Computed values

gaseous AlMe2(OtBu), name: (tert-butoxo)dimethylaluminium; ωB97M-V//ωB97X-D3(BJ) (remark: the ion is at best metastable); weight of Al-centered 3p orbitals in the relaxed anion's excess-electron orbital 43 %; weight of Al-centered 3s orbitals in the relaxed anion's excess-electron orbital 17 %; weight of H-centered 1s orbitals in the relaxed anion's excess-electron orbital 7 %; weight of C-centered 2p orbitals in the relaxed anion's excess-electron orbital 6 %; weight of C-centered 2s orbitals in the relaxed anion's excess-electron orbital 4 %; excess-electron orbital weight outside the occupied free-atom shells (relaxed anion) 19 %
gaseous AlMe2Cl, name: chlorodimethylaluminium (DMAC); ωB97M-V//ωB97X-D3(BJ); weight of Al-centered 3p orbitals in the relaxed anion's excess-electron orbital 45 %; weight of Al-centered 3s orbitals in the relaxed anion's excess-electron orbital 21 %; weight of C-centered 2p orbitals in the relaxed anion's excess-electron orbital 6 %; weight of H-centered 1s orbitals in the relaxed anion's excess-electron orbital 6 %; weight of Cl-centered 3p orbitals in the relaxed anion's excess-electron orbital 5 %; excess-electron orbital weight outside the occupied free-atom shells (relaxed anion) 14 %
gaseous AlHBr, name: bromohydridoaluminium; ωB97M-V//ωB97X-D3(BJ); weight of Al-centered 3p orbitals in the relaxed anion's excess-electron orbital 37 %; weight of Al-centered 3s orbitals in the relaxed anion's excess-electron orbital 35 %; weight of H-centered 1s orbitals in the relaxed anion's excess-electron orbital 14 %; weight of Br-centered 4p orbitals in the relaxed anion's excess-electron orbital 10 %; excess-electron orbital weight outside the occupied free-atom shells (relaxed anion) 4 %; r_rms of the extra electron's orbital in the relaxed anion 2.1 Å
gaseous AlH(tBu), name: (tert-butyl)hydridoaluminium; ωB97M-V//ωB97X-D3(BJ); weight of Al-centered 3p orbitals in the relaxed anion's excess-electron orbital 50 %; weight of Al-centered 3s orbitals in the relaxed anion's excess-electron orbital 27 %; weight of C-centered 2p orbitals in the relaxed anion's excess-electron orbital 9 %; weight of H-centered 1s orbitals in the relaxed anion's excess-electron orbital 8 %; excess-electron orbital weight outside the occupied free-atom shells (relaxed anion) 4 %; r_rms of the extra electron's orbital in the relaxed anion 2.2 Å